Si42C10O64 model of amorphous silicon oxycarbide containing 9 at.% carbon and no hydrogen, reaction Si-C + H2 → Si-H + H-C of one molecule with one Si-C bond, at one 1.98 Å bond picked for a low transition state and for a low product, with the attacked Si bonded to 3 O and 1 C, and the leaving C to 4 Si at angles of 108°, 108° and 120° to the bond; r2SCAN+rVV10 (remark: not checked against measurements; the glass is a bond-switching model); relative energy ΔE of the reactant complex (free gas + empty glass = 0): -0.13 eV
hydrogenated amorphous silicon carbonitride (SiCN:H) with 39% H (modelled as Si36N22C28H54), reaction Si-CH3 + HBr → Si-Br + CH4 of one molecule with one Si-CH3 bond, at one 1.87 Å bond picked for a low transition state, with the attacked Si bonded to 1 N and 3 C, and the leaving C to 3 H and 1 Si at angles of 111°, 111° and 112° to the bond; r2SCAN on r2SCAN+rVV10 geometries (remark: not checked against measurements; the glass is a bond-switching model); relative energy ΔE of the reactant complex (free gas + empty glass = 0): 0.05 eV
vitreous MgSiO3, reaction Mg-O + HF → Mg-F + H-O of one molecule with one Mg-O bond, at one 3.05 Å bond picked as typical, with the attacked Mg bonded to 5 O, and the leaving O to 2 Si at angles of 77° and 149° to the bond; r2SCAN+rVV10 (remark: not checked against measurements; a learned potential made the glass; other bonds change too; the search is unsure in glasses with a metal; counted from a lower form of the glass); relative energy ΔE of the reactant complex (free gas + empty glass = 0): -0.67 eV
hydrogenated amorphous silicon carbide (a-SiC:H, 42 at.% H, Si40C44H60 cell), reaction Si-Si + H2O → Si-OH + H-Si of one molecule with one Si-Si bond, selected typical bond: 2.41 Å, target Si coordination: 3 C and 1 Si, leaving Si coordination: 3 C and 1 Si, angles to the bond at the leaving atom: 100°, 104°, 118°; rev-vdW-DF2 on r2SCAN+rVV10 geometries (remark: not checked against measurements; the glass is a bond-switching model); relative energy ΔE of the reactant complex (free gas + empty glass = 0): 0.08 eV
amorphous organosilicate dielectric (SiCOH) averaging 0.33 methyl groups per silicon atom (simulated as Si30C10O55H30), reaction Si-O + HF → Si-F + H-O of one molecule with one Si-O bond, one bond chosen for a low TS, 1.64 Å long, coordination 3 O + 1 C at the attacked Si and 2 Si at the leaving O, angle at that O 124°; rev-vdW-DF2 on r2SCAN+rVV10 geometries (remark: not checked against measurements; the glass is a bond-switching model); relative energy ΔE of the reactant complex (free gas + empty glass = 0): -0.36 eV
amorphous Hf2Si2O5N2, reaction Hf-O + H2O → Hf-OH + H-O of one molecule with one Hf-O bond, at one 2.11 Å bond picked as typical, with the attacked Hf bonded to 4 O and 2 N, and the leaving O to 1 Si and 2 Hf at angles of 97° and 100° to the bond; r2SCAN+rVV10 (remark: not checked against measurements; a learned potential made the glass; other bonds change too; the search is unsure in glasses with a metal); relative energy ΔE of the reactant complex (free gas + empty glass = 0): -0.66 eV
vitreous Zn2SiO4, reaction Si-O + H2O → Si-OH + H-O of one molecule with one Si-O bond, scission of one typical 1.65 Å bond, first shell of attacked Si: 4 O, of departing O: 1 Si + 2 Zn, O-centered angles involving this bond 117° and 134°; PBE0-D3(BJ) on r2SCAN+rVV10 geometries (remark: not checked against measurements; a learned potential made the glass; other bonds change too; the search is unsure in glasses with a metal); relative energy ΔE of the reactant complex (free gas + empty glass = 0): -0.49 eV
H-containing amorphous SiBCN (8 at.% H, simulated as Si28B24N54C8H10), reaction Si-C + H2 → Si-H + H-C of one molecule with one Si-C bond, at one 1.77 Å bond picked for a low transition state and for a low product, with the attacked Si bonded to 2 N and 1 C, and the leaving C to 1 B and 2 Si at angles of 110° and 117° to the bond; rev-vdW-DF2 on r2SCAN+rVV10 geometries (remark: not checked against measurements; the glass is a bond-switching model; this glass's gap and easiest reactions may be those of defects); relative energy ΔE of the reactant complex (free gas + empty glass = 0): -0.14 eV
vitreous Si2N2O, reaction Si-O + H2O → Si-OH + H-O of one molecule with one Si-O bond, single typical site: bond length 1.61 Å, Si under attack with 3 O and 1 N neighbors, departing O with 2 Si neighbors and a bond angle of 122°; rev-vdW-DF2 on r2SCAN+rVV10 geometries (remark: not checked against measurements; a learned potential made the glass); relative energy ΔE of the reactant complex (free gas + empty glass = 0): -0.10 eV
vitreous Si4O5N2, reaction Si-N + H2O → Si-OH + H-N of one molecule with one Si-N bond, at one 1.84 Å bond picked for a low transition state and for a low product, with the attacked Si bonded to 3 O and 1 N, and the leaving N to 3 Si at angles of 110° and 142° to the bond; r2SCAN+rVV10 (remark: not checked against measurements; a learned potential made the glass); relative energy ΔE of the reactant complex (free gas + empty glass = 0): -0.25 eV
vitreous HfSiO4, reaction Hf-O + H2 → Hf-H + H-O of one molecule with one Hf-O bond, at one 1.94 Å bond selected for low transition-state and product energies, attacked Hf coordinated by 7 O, leaving O by 2 Hf, Hf–O–Hf angle 122°; PBE0-D3(BJ) on r2SCAN+rVV10 geometries (remark: not checked against measurements; a learned potential made the glass; other bonds change too; the search is unsure in glasses with a metal); relative energy ΔE of the reactant complex (free gas + empty glass = 0): 0.34 eV
phosphosilicate glass (PSG) with P:Si = 1:8 (Si32P4O74 model), reaction P-O + HCl → P-Cl + H-O of one molecule with one P-O bond, attack on P with 4 O ligands, at one bond of length 1.58 Å selected for a low TS, leaving O attached to 1 P and 1 Si at 137° relative to the bond; PBE0-D3(BJ) on r2SCAN+rVV10 geometries (remark: not checked against measurements; the glass is a bond-switching model); relative energy ΔE of the reactant complex (free gas + empty glass = 0): -0.20 eV
borophosphosilicate glass (BPSG) with 3 B and 2 P atoms per 14 Si atoms (Si28B6P4O75 cell), reaction P-O + H2O → P-OH + H-O of one molecule with one P-O bond, one representative bond, r = 1.56 Å, attacked atom P (neighbors O ×4), leaving atom O (neighbors P ×1, Si ×1, bond angle 151°); rev-vdW-DF2 on r2SCAN+rVV10 geometries (remark: not checked against measurements; the glass is a bond-switching model; other bonds change too); relative energy ΔE of the reactant complex (free gas + empty glass = 0): -0.95 eV
porous organosilicate glass (SiCOH) with two methyl groups to three Si (modelled as Si27C18O45H54), reaction Si-O + NH3 → Si-NH2 + H-O of one molecule with one Si-O bond, at one 1.64 Å bond picked for a low transition state, with the attacked Si bonded to 3 O and 1 C, and the leaving O to 2 Si at an angle of 128° to the bond; r2SCAN+rVV10 (remark: not checked against measurements; the glass is a bond-switching model); relative energy ΔE of the reactant complex (free gas + empty glass = 0): -0.15 eV
amorphous hydrogenated silicon carbonitride (a-SiCN:H) containing 21 at.% hydrogen (Si46N32C26H28 model), reaction Si-H + H2O → Si-OH + H2 of one molecule with one Si-H bond, single representative site, d(Si–H) = 1.46 Å, attacked Si coordination: 1 H + 3 N, leaving H coordination: 1 Si; r2SCAN+rVV10 (remark: not checked against measurements; the glass is a bond-switching model; other bonds change too; this glass's gap and easiest reactions may be those of defects); relative energy ΔE of the reactant complex (free gas + empty glass = 0): -0.38 eV
amorphous organosilica (SiCOH) with a quarter of its siloxane linkages replaced by Si-CH2-Si (represented by Si32C16O48H32), reaction Si-C + H2 → Si-H + H-C of one molecule with one Si-C bond, scission of one 1.88 Å bond chosen for its low-lying transition state, with 1 O and 3 C around the attacked silicon and 2 H and 2 Si around the leaving carbon, whose other bonds lie 107°, 108° and 117° from it; r2SCAN on r2SCAN+rVV10 geometries (remark: not checked against measurements; the glass is a bond-switching model); relative energy ΔE of the reactant complex (free gas + empty glass = 0): 0.09 eV